According to DFT (PBEsol), tantalum monophosphide (TaP) (space group P-6m2) (using the MoP cell parameters) has an elastic stiffness constant C13 of 272.4 GPa, an elastic stiffness constant C33 of 601.1 GPa and an elastic stiffness constant C44 of 291.2 GPa. At the revTPSS level, InGa3AlSb5 (space group R3m) (+2% biaxial strain in the (0001) plane) shows a mean atomic volume of 31 A^3/atom. According to LAK, PbSnAsBi (space group R3m) has a density of states N(E) averaged over approximately E_F ± 0.2 eV of 0.404 states/eV per atom and an average band velocity magnitude at E_F of 7.480 10⁵ m/s. According to PET-OMat-S (machine-learned potential), Al6NiCoRu (space group P3m1) has a mean atomic volume of 16 A^3/atom. At the DFT-LDA level, tetragonal perovskite barium metatitanate (ε_biax = +1.5% in the (100) plane) shows an average electron effective mass of 0.56 m_e. When unstrained BaTiO3 (P4mm) is measured, the electron mass is 6.5 m_e. According to EAM (force field), Fe2PtPd (space group Cmmm) (at 6 GPa) has a mean atomic volume of 13 A^3/atom. At the DFT-LDA level, LiCdF3 (space group Pm-3m) shows a theoretical bandgap energy of 1.7 eV. At the DFT (PBEsol) level, a 2D slab of ordered Hf0.5Ti0.5SSe (both in-plane lattice constants changed by +0.8%) shows an electron affinity of 5.5 eV. According to PET-MAD-S 1.6 (machine-learned potential), In3GaTe4 (space group Cmmm) has a B_0 of 38 GPa. According to WC, VTeF2 (space group P4/mmm) (using the TaTeF2 cell parameters) has a density of states N(E) averaged over approximately E_F ± 0.2 eV of 0.850 states/eV per atom, an average band velocity magnitude at E_F of 2.287 10⁵ m/s, a near-E_F spin polarization of 75.26 % and a maximum spin magnetic moment on a single atom of 1.692 Bohr magnetons. At the GFN1-xTB (tight binding) level, AlB3N4 (space group Pmm2) (remark: doubtful: it relaxed to a cell whose proportions differ from the given one's by over 8%) shows a mean atomic volume of 11 A^3/atom. According to DFT-LDA, Nb2Hf3N5 (space group R-3m) (at p = 12 GPa) has a density of states N(E) averaged over approximately E_F ± 0.2 eV of 0.312 states/eV per atom.